Relaxed structures from a DFT study of the P vacancy at the P core of the 30° Shockley partial in InP (F-43m)

They can include metastable forms and reference structures, such as a clean host or a free molecule. Learned potentials proposed many of the starting structures, and made any amorphous part.

The defect in the dipole's cell (In288P287, charge -3), relaxed in r2SCAN:
575
Lattice="22.3452 -20.4671 0.9988 21.172 20.4671 -0.9253 0 0 16.707" pbc="T T T"
P 13.005 9.768 -0.41
In 27.557 7.245 -0.255
P 27.528 9.799 -0.254
In 15.429 10.619 -0.279
In 29.918 10.71 -0.343
P 17.891 6.379 -0.235
P 25.153 6.382 -0.196
In 20.306 7.221 -0.196
P 20.285 9.779 -0.207
In 22.699 10.631 -0.201
P 15.463 13.185 -0.249
P 22.701 13.184 -0.155
In 17.888 14.039 -0.169
In 25.112 14.048 -0.193
In 25.221 3.826 -0.138
P 17.962 16.598 -0.071
P 25.144 16.591 -0.097
In 15.716 0.418 0.007
In 20.392 17.466 -0.047
P 13.361 -0.419 0.059
In 27.996 -2.985 0.23
In 13.464 -2.945 0.281
In 11.107 -6.286 0.416
P 11.063 -3.748 0.381
P 32.973 -3.749 0.367
In 32.947 -6.333 0.482
P 8.734 -7.225 0.616
In 6.378 -2.99 0.747
In 35.413 -2.929 0.851
In 4.112 0.429 1.005
P 6.425 -0.456 1.061
P 42.953 -0.441 1.111
In 40.565 0.423 1.174
P 35.613 -0.394 1.284
P 4.432 2.978 1.257
In 6.931 3.708 1.298
P 6.941 6.306 1.424
In 35.923 3.903 1.519
P 35.964 6.456 1.554
In 9.369 7.157 1.599
P 11.89 2.918 1.731
P 33.519 3.136 1.688
In 31.148 7.319 1.701
P 31.128 9.862 1.726
In 11.792 10.651 1.658
In 14.285 3.804 1.835
P 14.245 6.373 1.758
P 28.768 6.398 1.826
In 16.663 7.218 1.844
P 16.654 9.781 1.821
In 26.315 10.641 1.841
P 9.802 -0.519 1.88
P 19.179 2.972 1.94
In 28.829 3.838 1.886
P 21.526 6.373 1.899
In 23.936 7.226 1.891
P 23.907 9.78 1.885
In 19.072 10.63 1.88
P 19.09 13.19 1.923
P 26.308 13.188 1.884
In 21.508 14.048 1.94
P 31.266 -0.456 1.975
P 26.433 2.971 1.953
In 21.588 3.816 1.961
P 21.566 16.604 2.04
In 23.987 17.476 2.007
P 16.921 -0.425 2.138
P 24.183 -0.446 2.1
In 12.107 0.372 2.141
In 19.316 0.418 2.111
In 26.579 0.416 2.066
P 21.928 -3.841 2.249
P 19.528 -17.482 2.303
In 21.944 -16.627 2.257
P 22.009 -14.066 2.339
In 24.432 -13.225 2.345
P 19.579 -7.236 2.344
In 21.991 -6.396 2.333
In 17.067 -2.972 2.276
In 24.34 -2.999 2.262
In 33.505 0.669 2.332
In 17.198 -13.181 2.396
P 24.448 -10.662 2.373
P 17.196 -10.629 2.417
In 19.606 -9.79 2.372
In 26.875 -9.832 2.417
P 26.86 -7.267 2.381
In 14.723 -6.367 2.424
P 14.674 -3.823 2.369
P 29.233 -3.849 2.351
In 31.651 -2.956 2.391
In 12.349 -9.718 2.532
P 12.3 -7.16 2.527
In 29.28 -6.41 2.456
In 9.92 -2.933 2.533
P 31.729 -10.718 2.556
P 34.16 -7.232 2.597
In 7.541 -6.407 2.728
In 36.594 -6.406 2.827
P 7.555 -3.882 2.813
P 36.654 -3.843 2.921
In 39.103 -3.009 3.022
P 2.955 -0.432 3.118
In 7.83 0.4 3.084
P 39.361 -0.457 3.244
In 0.579 0.429 3.176
In 36.974 0.381 3.353
P 8.107 2.944 3.468
P 37.092 2.968 3.572
In 10.573 3.703 3.745
P 10.583 6.301 3.73
In 34.765 7.312 3.651
In 32.38 4.001 3.803
P 32.343 6.529 3.792
In 12.996 7.198 3.825
P 13.005 9.779 3.77
In 29.927 10.674 3.836
P 17.89 6.371 3.946
In 27.558 7.245 3.917
P 27.526 9.796 3.921
In 15.428 10.63 3.899
P 15.452 13.197 3.929
P 15.531 2.963 3.959
P 30.039 2.972 3.96
In 17.947 3.809 4.018
In 25.218 3.822 4.033
P 25.154 6.379 3.977
In 20.306 7.218 3.983
P 20.287 9.778 3.97
In 22.701 10.634 3.976
P 22.711 13.191 4.02
In 17.878 14.041 4.013
In 25.125 14.054 3.985
In 30.126 0.391 4.102
P 22.818 2.966 4.055
P 17.938 16.6 4.12
P 25.17 16.61 4.081
In 20.364 17.465 4.135
P 27.74 -0.457 4.189
P 20.582 -0.441 4.181
In 15.661 0.409 4.211
In 22.973 0.412 4.176
P 23.134 -17.477 4.345
In 25.571 -16.63 4.341
In 20.71 -2.992 4.33
P 13.244 -0.432 4.335
In 18.316 -16.626 4.398
P 25.636 -14.067 4.44
In 20.8 -13.213 4.432
P 23.209 -7.252 4.428
In 18.364 -6.39 4.433
P 25.568 -3.858 4.369
P 18.311 -3.84 4.352
In 27.984 -3.001 4.413
P 18.387 -14.062 4.471
In 28.077 -13.254 4.493
P 20.812 -10.652 4.458
P 28.097 -10.678 4.516
In 15.99 -9.783 4.514
In 23.23 -9.81 4.456
P 15.96 -7.237 4.49
In 25.63 -6.417 4.458
P 32.987 -3.735 4.54
In 13.459 -2.975 4.458
P 13.579 -10.609 4.587
In 30.523 -9.82 4.622
P 30.533 -7.239 4.564
In 11.114 -6.331 4.659
In 32.951 -6.323 4.655
P 11.049 -3.766 4.689
P 8.736 -7.253 4.806
In 6.421 -3.009 4.928
In 35.453 -2.97 5.021
In 33.591 0.663 5.13
P 6.623 -0.453 5.16
In 4.227 0.426 5.188
P 42.867 -0.441 5.31
In 40.484 0.429 5.382
P 4.428 2.986 5.44
P 35.833 -0.468 5.486
In 6.872 3.829 5.517
P 6.926 6.391 5.616
In 35.947 3.917 5.674
P 35.967 6.468 5.731
In 9.368 7.193 5.787
In 11.794 10.665 5.837
P 11.836 2.881 5.923
P 33.562 3.114 5.862
P 14.229 6.35 5.939
In 31.14 7.309 5.903
P 31.129 9.846 5.916
In 14.267 3.776 6.02
In 28.817 3.836 6.028
P 28.759 6.393 6
In 16.653 7.206 6.021
P 16.647 9.772 5.995
In 26.315 10.63 6.02
P 19.199 2.972 6.117
P 26.423 2.968 6.126
In 21.606 3.818 6.138
P 21.532 6.374 6.075
In 23.941 7.224 6.066
P 23.905 9.778 6.061
In 19.069 10.623 6.055
P 19.09 13.183 6.095
P 26.302 13.179 6.066
In 21.508 14.044 6.114
P 31.47 -0.382 6.179
P 21.563 16.601 6.207
In 23.979 17.476 6.18
P 24.164 -0.455 6.283
P 16.991 -0.441 6.253
In 19.375 0.419 6.251
In 26.547 0.413 6.262
In 21.926 -16.62 6.436
P 21.929 -3.847 6.431
In 17.102 -2.992 6.436
In 24.34 -3.007 6.443
P 19.508 -17.477 6.48
P 22.002 -14.059 6.518
In 24.425 -13.213 6.526
P 19.578 -7.241 6.526
In 21.991 -6.402 6.512
P 14.716 -3.861 6.508
P 29.259 -3.824 6.525
In 12.098 0.379 6.511
In 17.205 -13.182 6.572
P 24.448 -10.652 6.55
P 17.197 -10.631 6.599
In 19.608 -9.794 6.551
In 26.877 -9.821 6.597
P 26.868 -7.254 6.559
In 14.755 -6.408 6.59
In 29.291 -6.391 6.632
In 31.68 -2.91 6.567
P 31.728 -10.692 6.737
In 12.375 -9.809 6.697
P 12.357 -7.27 6.686
P 34.158 -7.223 6.775
In 7.537 -6.441 6.916
In 9.93 -3.092 6.91
In 36.591 -6.405 7.017
P 7.528 -3.904 7.018
P 36.64 -3.845 7.129
In 39.08 -2.991 7.213
P 2.962 -0.43 7.244
In 0.582 0.433 7.311
In 7.66 0.441 7.316
P 39.293 -0.437 7.47
In 36.907 0.465 7.608
P 8.086 2.964 7.623
P 9.93 -0.624 7.747
P 37.091 3.023 7.761
In 34.759 7.299 7.843
P 10.576 6.311 7.907
P 13.004 9.782 7.945
In 10.569 3.72 7.957
In 32.363 3.915 7.955
P 32.351 6.466 7.966
In 12.995 7.201 8.008
In 29.913 10.658 8.018
P 15.562 2.968 8.129
P 30 3.002 8.128
P 17.898 6.383 8.121
In 27.554 7.228 8.099
P 20.286 9.781 8.147
P 27.518 9.78 8.101
In 15.431 10.624 8.077
P 15.462 13.189 8.105
In 30.178 0.453 8.21
P 22.824 2.966 8.237
In 17.97 3.826 8.189
In 25.225 3.822 8.214
P 25.149 6.376 8.157
In 20.314 7.224 8.159
In 22.701 10.631 8.155
P 22.701 13.186 8.198
In 17.886 14.04 8.186
In 25.112 14.041 8.167
P 27.787 -0.44 8.34
P 17.955 16.599 8.283
P 25.132 16.591 8.255
In 20.382 17.467 8.313
P 13.531 -0.492 8.427
P 20.577 -0.439 8.361
In 15.864 0.428 8.353
In 22.967 0.411 8.36
P 23.126 -17.475 8.519
In 25.558 -16.624 8.527
P 25.579 -3.852 8.548
P 18.308 -3.841 8.537
In 20.708 -2.992 8.509
In 18.328 -16.612 8.588
P 25.63 -14.062 8.618
In 20.802 -13.206 8.616
P 20.816 -10.647 8.639
In 23.235 -9.807 8.64
P 23.214 -7.248 8.609
In 18.362 -6.394 8.615
In 25.637 -6.413 8.639
In 13.555 -3.043 8.623
In 27.996 -2.987 8.584
P 18.389 -14.051 8.655
In 28.062 -13.23 8.702
P 28.091 -10.662 8.705
In 15.983 -9.792 8.698
P 15.958 -7.243 8.683
P 30.528 -7.235 8.745
P 32.972 -3.743 8.721
P 13.569 -10.616 8.802
In 30.52 -9.814 8.809
In 11.183 -6.55 8.833
In 32.947 -6.326 8.837
P 11.229 -4.042 8.839
P 8.742 -7.276 8.985
In 6.362 -3.014 9.126
In 35.413 -2.925 9.205
P 6.392 -0.458 9.301
In 4.061 0.45 9.392
P 42.931 -0.441 9.481
In 40.548 0.427 9.535
P 35.613 -0.39 9.638
P 4.41 2.992 9.622
In 6.876 3.802 9.72
P 6.926 6.368 9.801
In 35.922 3.903 9.878
P 35.963 6.455 9.919
P 9.987 -0.635 9.996
P 33.518 3.135 10.045
In 9.367 7.18 9.98
In 11.793 10.66 10.017
P 11.9 2.908 10.072
P 14.246 6.373 10.112
In 31.147 7.308 10.061
P 31.129 9.849 10.095
In 14.306 3.807 10.192
In 28.829 3.834 10.242
P 28.766 6.393 10.183
In 16.666 7.22 10.2
In 23.942 7.23 10.246
P 16.653 9.783 10.175
P 23.91 9.784 10.24
In 19.073 10.631 10.235
In 26.32 10.642 10.199
P 26.314 13.191 10.239
P 31.263 -0.455 10.332
P 19.198 2.977 10.298
P 26.433 2.969 10.309
In 21.604 3.824 10.315
P 21.533 6.38 10.254
P 19.09 13.19 10.276
In 21.508 14.045 10.298
In 19.394 0.425 10.449
In 26.579 0.414 10.422
P 21.565 16.601 10.392
In 23.986 17.468 10.376
P 17.023 -0.437 10.466
P 24.183 -0.446 10.459
In 12.286 0.382 10.452
In 21.937 -16.622 10.624
P 21.93 -3.84 10.61
In 17.106 -2.987 10.628
In 24.342 -2.999 10.618
P 19.522 -17.478 10.661
P 22.005 -14.061 10.7
In 24.429 -13.223 10.717
P 24.446 -10.66 10.734
In 19.606 -9.79 10.73
P 26.858 -7.267 10.745
P 19.581 -7.236 10.707
In 21.992 -6.395 10.69
P 14.724 -3.861 10.73
P 29.231 -3.847 10.708
In 31.649 -2.955 10.747
In 33.504 0.668 10.689
In 17.198 -13.182 10.756
P 17.196 -10.63 10.782
In 26.874 -9.833 10.795
In 14.746 -6.403 10.783
In 29.278 -6.408 10.816
P 31.727 -10.701 10.916
In 12.369 -9.781 10.924
In 10.002 -3.095 10.852
P 12.344 -7.239 10.973
P 34.16 -7.226 10.952
In 7.548 -6.408 11.089
In 36.594 -6.403 11.182
P 7.578 -3.873 11.157
P 36.652 -3.841 11.276
In 7.814 0.366 11.262
In 39.101 -3.009 11.38
P 2.956 -0.444 11.49
In 0.581 0.429 11.534
P 39.356 -0.458 11.606
In 36.97 0.38 11.713
P 8.16 2.888 11.765
P 37.091 2.967 11.93
In 34.768 7.306 12.026
In 10.626 3.674 12.145
P 10.589 6.279 12.078
P 13.005 9.773 12.122
In 32.379 4.001 12.162
P 32.344 6.529 12.154
In 12.997 7.19 12.189
In 29.929 10.708 12.194
P 15.549 2.973 12.31
P 30.038 2.973 12.318
P 17.897 6.382 12.3
P 25.159 6.385 12.332
In 20.311 7.226 12.338
In 27.562 7.256 12.273
P 20.291 9.784 12.324
P 27.533 9.807 12.278
In 15.427 10.628 12.255
In 22.706 10.64 12.333
P 15.452 13.195 12.282
In 25.133 14.064 12.345
P 22.822 2.971 12.413
In 17.956 3.824 12.371
In 25.221 3.828 12.389
P 22.718 13.195 12.373
In 17.879 14.039 12.368
P 25.206 16.612 12.424
P 27.736 -0.454 12.549
In 15.759 0.423 12.512
In 22.975 0.417 12.539
In 30.123 0.392 12.459
P 17.942 16.598 12.473
In 20.37 17.461 12.492
P 13.395 -0.424 12.583
P 20.584 -0.432 12.557
P 23.137 -17.478 12.705
In 25.577 -16.638 12.732
P 25.565 -3.854 12.729
P 18.312 -3.831 12.727
In 20.711 -2.985 12.691
In 18.314 -16.624 12.759
P 18.385 -14.06 12.832
P 25.638 -14.074 12.806
In 20.797 -13.21 12.793
P 20.81 -10.649 12.818
In 23.228 -9.807 12.817
P 23.207 -7.248 12.788
In 18.365 -6.382 12.796
In 25.628 -6.413 12.819
In 13.445 -2.966 12.768
In 27.982 -2.999 12.771
In 28.085 -13.279 12.913
P 28.1 -10.697 12.892
In 15.992 -9.774 12.882
P 15.964 -7.228 12.871
P 30.531 -7.241 12.922
P 32.986 -3.737 12.896
P 13.588 -10.618 12.989
In 30.521 -9.823 12.99
In 32.949 -6.325 13.013
In 11.096 -6.238 13.028
P 11.023 -3.668 13.095
P 8.736 -7.22 13.174
In 6.464 -2.97 13.314
In 35.452 -2.972 13.377
P 6.758 -0.437 13.459
In 4.348 0.391 13.512
In 33.589 0.662 13.487
P 42.875 -0.446 13.666
In 40.492 0.427 13.738
P 35.829 -0.471 13.843
P 4.471 2.954 13.794
In 6.97 3.635 13.933
In 35.948 3.913 14.035
P 6.961 6.256 13.985
P 35.972 6.462 14.098
In 9.371 7.154 14.147
P 33.562 3.113 14.219
In 11.79 10.651 14.191
P 11.829 2.721 14.253
P 14.224 6.314 14.285
In 31.141 7.33 14.257
P 16.645 9.765 14.348
P 31.128 9.869 14.271
In 14.207 3.714 14.365
In 28.817 3.845 14.383
P 21.534 6.378 14.43
P 28.763 6.404 14.355
In 16.637 7.194 14.374
In 23.943 7.231 14.421
P 23.914 9.785 14.416
In 19.066 10.621 14.409
In 26.322 10.655 14.375
P 19.093 13.181 14.448
P 26.319 13.202 14.42
P 31.469 -0.384 14.534
P 19.194 2.977 14.473
P 26.424 2.973 14.482
In 21.6 3.821 14.493
In 21.512 14.044 14.467
In 24.005 17.469 14.524
P 16.956 -0.419 14.636
In 11.825 0.023 14.622
In 19.344 0.422 14.623
In 26.541 0.418 14.622
P 21.579 16.6 14.557
P 24.155 -0.447 14.65
P 19.511 -17.48 14.835
In 21.93 -16.624 14.797
P 21.923 -3.839 14.795
In 17.061 -2.97 14.792
In 24.334 -2.999 14.801
P 22.002 -14.063 14.874
In 17.204 -13.176 14.932
In 24.425 -13.217 14.888
P 24.449 -10.654 14.906
In 19.607 -9.785 14.91
P 26.869 -7.257 14.916
P 19.576 -7.231 14.889
In 21.987 -6.394 14.871
In 14.733 -6.348 14.949
P 14.669 -3.806 14.877
P 29.259 -3.826 14.88
In 31.679 -2.911 14.922
P 17.198 -10.625 14.963
In 26.878 -9.824 14.96
In 29.291 -6.393 14.989
P 31.729 -10.722 15.09
In 12.359 -9.739 15.065
P 12.33 -7.192 15.057
P 34.157 -7.234 15.129
In 9.918 -2.261 15.218
In 7.533 -6.315 15.269
In 36.59 -6.41 15.371
P 7.663 -3.795 15.376
P 36.642 -3.849 15.483
In 39.083 -2.996 15.566
P 3.013 -0.439 15.56
In 0.629 0.424 15.648
P 39.298 -0.442 15.824
In 8.128 -0.045 15.862
In 36.912 0.459 15.963
P 8.198 2.685 16.01
P 37.094 3.016 16.117
In 34.755 7.319 16.194
In 10.59 3.651 16.268
In 32.364 3.923 16.308
P 10.591 6.262 16.25
P 32.352 6.475 16.315
In 12.995 7.183 16.348
P 15.537 2.97 16.479
P 30.001 3.006 16.481
In 17.941 3.82 16.538
In 30.179 0.457 16.563
P 22.818 2.969 16.593
P 20.542 -0.432 16.738
P 27.789 -0.438 16.692
In 22.94 0.413 16.724
P 23.147 -17.482 16.866
In 18.33 -16.616 16.941
In 25.587 -16.643 16.87
P 18.281 -3.823 16.893
P 25.579 -3.848 16.9
In 20.686 -2.985 16.866
P 18.392 -14.055 17.008
P 25.643 -14.076 16.964
In 28.09 -13.277 17.036
In 20.803 -13.207 16.968
P 28.1 -10.696 17.05
P 20.818 -10.647 16.992
In 23.234 -9.805 16.991
P 15.94 -7.214 17.036
P 23.215 -7.246 16.961
In 18.348 -6.375 16.971
In 25.635 -6.407 16.989
P 13.564 -10.592 17.147
In 15.977 -9.765 17.051
P 30.529 -7.247 17.096
In 30.522 -9.829 17.156
